At the PET-OMat-S (machine-learned potential) level, scandium indium nitride (ScInN2) (P3m1, trigonal) shows a C44 of 49.81 GPa, a Poisson's ratio νH in the Hill approximation of 0.325, an aggregate compressional wave velocity VP of 6.202 km/s, a transverse acoustic velocity vT in polycrystalline form of 3.158 km/s and a Debye temperature derived from elastic moduli of 424.5 K.
According to PET-MAD-S 1.6+D3(BJ) (machine-learned potential), Na3Sc2AlSb3H3 (R3) (remark: doubtful: the cell is unstable against strain in DFT) has a C44 of 14.79 GPa and a Poisson's ratio νH in the Hill approximation of 0.375.